Simulation summary

Formula; Space group; Case; Theory; Remark; Result
copper (Cu); Fm3̄m, No. 225; decohesion at a (111) layer of ruthenium atoms substituting for copper, Ru coverage 6.03 atoms nm⁻² or 1 per 3 primitive 1×1 cells, no net cell charge, cleavage through a 2.06 Å interlayer gap; r2SCAN; not checked against measurements; relaxed W_sep (total for the two surfaces) 3.28 J m-2
vanadium trialuminide (VAl₃); I4/mmm, No. 139; cleavage along the (100) plane, D0₂₂ structure, cleaved between planes 1.87 Å apart, both faces terminated by V and Al; r2SCAN; "not checked against measurements; r2SCAN probably overstates the clean faces' magnetism"; "ideal work of separation to form two surfaces relaxed with (1×1) periodicity 4.04 J m-2; sum of the unrelaxed surface energies of the two cleavage faces (γ_1 + γ_2) 4.12 J m-2; peak tensile stress in unrelaxed cleavage 29.0 GPa; separation δ at maximum traction 0.49 Å; unrelaxed work of separation per bond broken 0.49 eV"
iridium (Ir); Fm3̄m, No. 225; decohesion at a (111) layer of zirconium atoms substituting for iridium, Zr coverage 3.91 atoms nm⁻² or 1 per 4 primitive 1×1 cells, no net cell charge, cleavage through a 2.22 Å interlayer gap; PBEsol on rescaled r2SCAN geometries; not checked against measurements; relaxed W_sep (total for the two surfaces) 5.10 J m-2